DFT results

Formula & Space group & Functional & Remark & Energy of mixing from InF3 and ScF3 in the R-3c structure [meV/atom] \\
\hline
ScInF6 & #148 & LDA & doubtful: it relaxed to a cell whose proportions differ from the given one's by over 8% & 3.552 \\